First-principles data

a near-interface V_S–F defect in an a-Al$_2$O$_3$/ML MoS$_2$ stack (1.5 Å from interface 1 in monolayer MoS$_2$) was studied in HSE06+D3(BJ) (remark: one site in one model; includes a wider rearrangement of the stack; not checked against measurements), where its binding energy (positive if bound) relative to interstitial F 1.8 Å into the amorphous Al2O3 (Fermi level at the VBM of monolayer MoS2) equals 2.73 eV, its binding energy (positive if bound) relative to interstitial F 1.8 Å into the amorphous Al2O3 (Fermi level at mid-gap of monolayer MoS2) equals 1.18 eV and its binding energy (positive if bound) relative to interstitial F 1.8 Å into the amorphous Al2O3 (Fermi level at the CBM of monolayer MoS2) equals -0.68 eV.